Calculated properties

| formula | case | method | remark | result |
|---|---|---|---|---|
| elementary step SiH2OH* → SiH2* + OH* over Mo/Si-terminated MoSi2(110) (tetragonal phase) | - | harmonic transition-state theory on RPBE//rev-vdW-DF2 | - | log10 of the forward rate coefficient in s⁻¹ at 200 °C 3.7; log10 of the forward rate coefficient in s⁻¹ at 300 °C 5.1; log10 of the forward rate coefficient in s⁻¹ at 400 °C 6.2; log10(k_rev/s⁻¹) at 300 °C, per site at unit coverages 6.8 |
| *CH3CH(CH3)OH → *CH3CH(CH3)O + *H on Ru(0001) predosed with fluorine to 11.8 atoms nm⁻² | 1.02 nm² cell | harmonic transition-state theory on RPBE//rev-vdW-DF2 | may be too fast, as any rise to the separated fragments isn't counted | log10 of the forward rate coefficient in s⁻¹ at 200 °C -8.2; log10 of the forward rate coefficient in s⁻¹ at 300 °C -4.4; log10 of the forward rate coefficient in s⁻¹ at 400 °C -1.7; log₁₀ of the reaction probability per gas-surface collision at 300 °C, without blocking by the layer -19.1 |